Calculated properties

Formula; Symmetry; System; Functional; Remark; Result; observed
9R-ZnS; R3m, rhombohedral; -; GGA-PBEsol; -; "lattice constant a 3.786 Å; lattice constant c 27.91 Å; density 4.204 g/cm³; mean distance to the nearest neighbour 2.320 Å; shortest distance between two atoms 2.319 Å"; a = 3.82, c = 28.08 Å (9R), density = 4.13 g/cm³ (matraite (3R), calculated from cell for pure ZnS, X-ray)
GaIn2B5N8; Pm; -; GGA-PBEsol; -; elastic Debye temperature 597.9 K; -
2H-AlN; -; (10-10) surface, film thickness 10.8 Å; HSE06@PBE; -; calculated band gap 3.88 eV; bulk AlN (P63mc): band gap = 6.1 eV (direct)
Ge5 Pb1 Si4; Cm, monoclinic; V_Ge⁰ (site 4 of 5), 30-site supercell, all Δμ = 0 relative to the elemental phases; LDA; doubtful: it includes the strain energy of another functional's geometry; formation energy 3.02 eV; -